GGA-PBE predicts that ordered Sc0.5Ga0.25Al0.25N (R3m) has a unit-cell parameter a of 3.089 Å and a length of lattice vector c of 30.02 Å.
DFT-LDA predicts that I_Br in ordered LiCl0.6Br0.4 (R-3m) (substituted fraction x = 1/8) has a unit-cell parameter a of 3.651 Å, a length of lattice vector c of 44.51 Å, a ⟨d⟩ from the doped site to its 6 NNs of 2.739 Å and a ΔV_atom/V_atom of 1.861 %.
r²SCAN gives S_As in Rb3As (rubidium arsenide) (P63/mmc) (substituted fraction x = 1/6) a unit-cell parameter a of 6.068 Å, a length of lattice vector c of 10.75 Å, a ⟨d⟩ from the doped site to its 11 NNs of 3.782 Å and a ΔV_atom/V_atom of -0.318 %.
r²SCAN predicts that AgCu2Al3 (P2/m) has a unit-cell parameter a of 4.492 Å, a b lattice parameter of 2.820 Å, a length of lattice vector c of 6.753 Å, a ρ of 6.131 g/cc, a ⟨d_NN⟩ of 2.609 Å and a ∠(a, c) of the conventional cell of 90.16 deg.